Computed values

compound, symmetry, functional, ρ_RPA [g cm⁻³], experiment
silicon(IV) oxide, R-3, derived from the RPA on the volume (on r2SCAN's orbitals), 1.89, SiO2 (hexagonal): density = 2650 kg/m³ (298 K)
Ba2NiThO6, Fm-3m, derived from the RPA on the volume (on r2SCAN's orbitals), 7.57, -
Mg4Si2O7(OH)2·H2O, Cm, derived from the RPA on the volume (on r2SCAN's orbitals), 2.27, -
U4Co3Ni, Pmm2, derived from the RPA on the volume (on r2SCAN's orbitals), 14.62, -
clinoenstatite (MgSiO3), P21/c, derived from the RPA on the volume (on r2SCAN's orbitals), 3.21, density = 3.21 g/cm³ (clinoenstatite)
Th3IrH4O4, Amm2, derived from the RPA on the volume (on r2SCAN's orbitals), 11.04, -
AgPd3H4, Fm-3m, derived from the RPA on the volume (on r2SCAN's orbitals), 9.28, -
Mg2BO4H, Pna21, derived from the RPA on the volume (on r2SCAN's orbitals), 2.95, -
Ru3Si, P4/mmm, derived from the RPA on the volume (on r2SCAN's orbitals), 10.47, -